Calculations on the first intermediate in the aqueous cleavage of the Zr-O bond of Zr(OH)3-OZr(OH)3 (a cluster model of ZrO2) by H3PO4 (no further explicit waters, etchant at 1 mol/L, a path on which the metal first binds the new group; at this point: with the bond whole and a new group other than water on the metal) with B3LYP-D4/C-PCM yield a Zr–O(leaving group) distance of 1.976 Å.
With B3LYP-D4/C-PCM, we obtain for the first intermediate in the aqueous cleavage of the Zr-O bond of Zr(OH)F2-OZr(OH)3 (a cluster model of ZrO2) by HF2⁻ (3 further explicit waters, etchant at 1 mol/L, a path on which the metal first binds the new group; at this point: with the bond whole and a new group other than water on the metal) a Zr–O(leaving group) distance of 2.145 Å.
Calculations on the fourth transition state in the aqueous cleavage of the Zr-O bond of ZrF3-OSi(OH)3 (a cluster model of a silicate of Zr) by HF with H3O⁺ (3 further explicit waters, etchant at 1 mol/L, its parts already together, a path on which the metal first binds the new group; at this point: Zr-O breaks) with B3LYP-D4/C-PCM yield a Zr–O(leaving group) distance of 2.990 Å and a magnitude of the imaginary wavenumber of 61 1/cm.